Compound, Symmetry, Case, Theory, Lattice thermal conductivity within one 100 nm grain (a) [W/(m K)], Lattice thermal conductivity within one 100 nm grain (b) [W/(m K)], Lattice thermal conductivity within one 100 nm grain (c) [W/(m K)]
Ca2CuZn2P3, P63/mmc, at 300 K, r²SCAN, 4.5, 4.5, 1.8